First-principles data

LDA+U predicts that MgZnO2 in P4/mmm (+3% biaxial strain in the (001) plane) has a ΔE vs. the undeformed cell of 14.64 meV/atom and an average in-plane stress (tensile positive) of 8.273 GPa.
DFT-PBEsol predicts that ordered Hf0.25Ti0.75O2 in P2 (-2% uniaxial deformation along [001]) has a ΔE vs. the undeformed cell of 3.395 meV/atom and a stress along the uniaxial loading direction (positive for tension) of -4.892 GPa.
DFT-PBEsol predicts that Sn3Ge4Se4Te3 in R3m (+1.6% biaxial strain in the (0001) plane) has a ΔE vs. the undeformed cell of 3.415 meV/atom and an average in-plane stress (tensile positive) of 1.358 GPa.
PW91 predicts that cubic ZrBaO3 (+2.4% (110) biaxial strain, out-of-plane dimension fixed) has a ΔE vs. the undeformed cell of 18.00 meV/atom and an average in-plane stress (tensile positive) of 7.726 GPa.
CHGNet 0.3.0 (machine-learned potential) gives CuLaSTe in P21/c ((010) biaxial strain, ε = -1.5%) a ΔE vs. the undeformed cell of 1.592 meV/atom and an average in-plane stress (tensile positive) of -0.701 GPa.
MACE-MPA-0 (machine-learned potential) gives ordered Si0.5Ge0.5 in Pm (-3% strain along [001], no Poisson relaxation) a ΔE vs. the undeformed cell of 9.423 meV/atom and a stress along the uniaxial loading direction (positive for tension) of -4.764 GPa.
DFT-r2SCAN predicts that ZnK6Se4 in P63mc ((0001) biaxial strain, ε = -1.5%) has a ΔE vs. the undeformed cell of 1.928 meV/atom and an average in-plane stress (tensile positive) of -0.611 GPa.
PET-MAD-S 1.6 (machine-learned potential) predicts that Ge5Si9 in R3m ((10-10) biaxial strain, ε = +1%) has a ΔE vs. the undeformed cell of 2.184 meV/atom and an average in-plane stress (tensile positive) of 1.650 GPa.
CHGNet 0.3.0 (machine-learned potential) predicts that 4H-BaRuO3 in P63/mmc (+2% biaxial strain in the (0001) plane) has a ΔE vs. the undeformed cell of 4.363 meV/atom and an average in-plane stress (tensile positive) of 2.462 GPa.
PET-OMat-S (machine-learned potential) predicts that a 2D slab of NiCuO4 (in-plane strain: +1%, biaxial) has a ΔE vs. the undeformed cell of 1.781 meV/atom and an average in-plane stress (tensile positive) of 1.173 N/m.
PET-OMAD-S (machine-learned potential) predicts that VTaP2 in C2 ((001) biaxial strain, ε = +1%) has a ΔE vs. the undeformed cell of 3.787 meV/atom and an average in-plane stress (tensile positive) of 4.152 GPa.
DFT-PBEsol gives NiFeB2 in Pmc21 (-0.8% uniaxial deformation along [010]) a ΔE vs. the undeformed cell of 0.623 meV/atom and a stress along the uniaxial loading direction (positive for tension) of -3.235 GPa.
PET-OMat-S (machine-learned potential) predicts that MgZn4O5 in P3m1 (+3% uniaxial strain along [1-100]) has a ΔE vs. the undeformed cell of 4.342 meV/atom and a stress along the uniaxial loading direction (positive for tension) of 3.809 GPa.
PET-MAD-S 1.6 (machine-learned potential) predicts that SnPbO3 in Amm2 ((010) biaxial strain, ε = +1.5%) has a ΔE vs. the undeformed cell of 4.897 meV/atom and an average in-plane stress (tensile positive) of 3.637 GPa.
MEAM (force field) gives 4H-SiC in P63mc (+1.5% biaxial strain in the (0001) plane) a ΔE vs. the undeformed cell of 9.132 meV/atom and an average in-plane stress (tensile positive) of 9.238 GPa.
PET-OMat-S (machine-learned potential) predicts that ordered Sn0.25Ge0.75Se in Cm ([001]–[010] shear strain: +2.25%) has a ΔE vs. the undeformed cell of 1.655 meV/atom and a τ_shear of 0.914 GPa.